According to optB86b-vdW, the (100) surface of SnGeO4 in Pmmm (7.6 Å film) has an electron affinity (EA) of 6.16 eV.
At the HSE06 level, a (100)-oriented surface of Al4GaSb5 in I-4m2 (4.4 Å film) shows an electron affinity (EA) of 3.52 eV.